formula, space group, system, functional, remark, result
Ag2GeS2Se, Cmc21, "(100) surface, 11.8 Å film", HSE12s, -, calculated direct band gap 2.163 eV
Rb2K2BeAs2, -, "(11-20) film, about 8 Å thick (on the ordered crystal's own axes)", DFT-PBEsol, -, a-axis length 9.461 Å; lattice constant b 9.850 Å; mean nearest-neighbour (NN) spacing 2.754 Å; z_max − z_min of the atomic positions 6.003 Å
trigonal SrCaAg2As2 (strontium calcium silver arsenide), P-3m1, -, DFT-r2SCAN, -, calculated HOMO-LUMO gap 0.099 eV
orthorhombic PrIrGe (praseodymium iridium germanide), Pnma, "(010) surface plane, film 4.4 angstroms in thickness", PBEsol+SOC, -, workfunction 3.40 eV
tetragonal intermetallic Ir4CuGa3, I4/mmm, "(100) surface plane, film 10.6 angstroms in thickness", DFT-PBEsol, -, electronic DOS in a window of about ±0.2 eV centered on the Fermi energy 0.569 states/eV per atom
rhombohedral intermetallic AuCu, R-3m, "substitutional Pt impurity at the Au site, 1 out of 16", r2SCAN+rVV10, -, electronic DOS in a window of about ±0.4 eV centered on the Fermi energy 0.291 states/eV per atom
monoclinic SnSe5 (tin selenide), C2/m, -, MACE-MPA-0+D3(BJ) (machine-learned potential), -, min. optical phonon freq. at Γ (imag. as negative) 63.52 cm⁻¹
In3AlGa2As3Sb3, P31m, -, SevenNet-l3i5 (machine-learned potential), -, isotropic shear modulus μ (Hill approximation) 19.65 GPa; E_VRH 51.44 GPa; maximum phonon frequency at Γ (simulation cell) 309.0 cm⁻¹; alloy formation enthalpy from the P3m1 parent compounds InGaAsSb and InAlAsSb -0.254 meV per atom; VRH Poisson's ratio 0.309; Vickers hardness H_V from an empirical formula 2.967 GPa
HfZr3O8, Pm, -, DFT (LDA), doubtful: it includes the strain energy of another functional's geometry, formation enthalpy -3.94 eV/atom
orthorhombic Au3ZnPt8Ni8Sc4, Fmm2, -, DFT-r2SCAN, -, formation enthalpy -0.60 eV/atom
trigonal GaAlSi2O6, P31m, -, DFT-PBEsol, -, V/N 11.4 Å³ per atom
Hf2Pd9Bi, P4/mmm, "neutral Pd vacancy (site 3 of 4), 24-atom cell, from the pure elements", PET-OMAD-S (machine-learned potential), -, energy of formation 2.30 eV
MgZnS2, P3m1, "Cd substituting for Mg, 1 in 9", DFT-HSE06, -, calculated widest gap in the density of states around E_F 3.575 eV; calculated HOMO-LUMO gap 3.575 eV
monoclinic intermetallic Ag3In, C2/m, "neutral N interstitial defect, 32 atoms/cell", DFT-r2SCAN, -, displacement d_max of the most displaced host atom 0.199 Å
orthorhombic Ba3CaSe4 (barium calcium selenide), Cmmm, "substitutional Sb impurity at the Se site (next to 5 Ba and 1 Ca), 1 out of 16", PBEsol0, -, calculated HOMO-LUMO gap 1.252 eV; M_tot per cell 1 Bohr magnetons; maximum site-projected spin moment 0.534 Bohr magnetons
B2 AlPd, Pm-3m, "substitutional Mo impurity at the Pd site, 1 out of 16", PET-OMAD-S (machine-learned potential), -, substitution energy 1.68 eV
monoclinic HfGe3O8, P2/m, "neutral vacant O site (site 1 of 4), supercell size: 48 atoms, reference: pure elements", MACE-MPA-0 (machine-learned potential), doubtful, energy of formation 3.85 eV
wolframite-type magnesium wolframate, P2/c, "substitutional Y impurity at the W site, 1 out of 8", optB86b-vdW, -, M_tot per cell 3.001 Bohr magnetons; maximum site-projected spin moment 0.591 Bohr magnetons
rhombohedral intermetallic Pt3Cu, R-3m, "(11-20) surface plane, film 8.2 angstroms in thickness", optPBE-vdW, -, workfunction 5.38 eV
monoclinic Ba2V3O9 (barium vanadium oxide), P2_1, "substitutional Hf impurity at the vanadium site (site 3 of 3), 1 out of 6", DFT-PBEsol, -, M_tot per cell 1 Bohr magnetons
beta-plumbous oxide, -, "substitutional Ta impurity at the Pb site, 1 out of 16", r2SCAN+rVV10, -, substitution energy -0.46 eV
trigonal Zn8SSe7, P3m1, "substitutional P impurity at the Se site (site 3 of 7), 1 out of 21", DFT-r2SCAN, -, substitution energy 2.06 eV
monoclinic intermetallic Co2Ni3Al2, C2/m, "(100) surface plane, film 3.7 angstroms in thickness", DFT-HSE06, doubtful, workfunction 3.98 eV
trigonal intermetallic HfV8Mo3, P3m1, "neutral vacant Mo site (next to 4 Mo and 12 V), 36 atoms/cell", DFT-HSE06, -, electronic DOS in a window of about ±0.4 eV centered on the Fermi energy 0.731 states/eV per atom
tetragonal intermetallic Mg3La4Zn, P4/mmm, "neutral vacant La site (8-fold site), supercell size: 32 atoms, reference: pure elements", DFT-HSE06, doubtful: it includes the strain energy of another functional's geometry, energy of formation 1.86 eV
orthorhombic intermetallic Zr4Ag3AuZn8, Imm2, -, PET-OMAD-S (machine-learned potential), -, aggregate shear-wave velocity V_S 2.252 km/s; Debye temperature from elastic constants 295.1 K
cubic intermetallic InAu3, Fm-3m, -, rSCAN, doubtful: it includes the strain energy of another functional's geometry, mixing energy relative to Au and In in the Im-3m structure -136.5 meV per atom
monoclinic Cd2Si2SbPAs2, C2, -, vdW-DF-C09, -, formation enthalpy -0.03 eV/atom
Cu2ZrS3 (copper zirconium sulfide), -, ultrathin sheet, DFT-r2SCAN, -, a-axis length 3.657 Å; lattice constant b 10.98 Å; z_max − z_min of the atomic positions 3.154 Å
orthorhombic intermetallic Au5Cu6Zn, Immm, "(001) surface plane, film 5.9 angstroms in thickness", DFT-HSE06, doubtful: it includes the strain energy of another functional's geometry, γ_surf 1.13 J m⁻²
orthorhombic Cu3SbS4, Pmn2_1, "substitutional Pb impurity at the Cu site (site 1 of 2), 1 out of 12", SevenNet-l3i5 (machine-learned potential), -, substitution energy 0.28 eV
rhombohedral intermetallic Ag5Cu4, R3, "substitutional Cd impurity at the Ag site (site 1 of 3), 1 out of 20", r2SCAN+SOC, doubtful: it includes the strain energy of another functional's geometry, substitution energy -0.19 eV